First-principles data

We ran ωB97X-V on the transition structure for the gas-phase insertion reaction between RuOF4 and SiF2 to give RuO(SiF3)F3 (S = 0 pathway) and found that its length of the breaking Ru–F bond is 1.89 Å, its MBO of the breaking Ru–F bond is 0.71, its forming Ru–Si bond length is 2.85 Å, its MBO(Ru···Si) for the bond being formed is 0.45, its forming Si–F bond length is 2.57 Å and its MBO(Si···F) for the bond being formed is 0.08.
We ran ωB97X-D3(BJ) on the exit-channel complex of the gas-phase RuHF4 + BH3 → RuH2F3 + BH2F ligand exchange (quartet PES) and found that its Ru–F distance (bond broken in the reaction) is 2.05 Å, its Mayer bond order of the reaction's scissile Ru–F bond is 0.38, its B–H distance (bond broken in the reaction) is 2.91 Å, its Mayer bond order of the reaction's scissile B–H bond is 0.00, its d(Ru–H) for the bond formed by the reaction is 1.66 Å and its Mayer bond order of the Ru–H bond formed in the reaction is 0.82.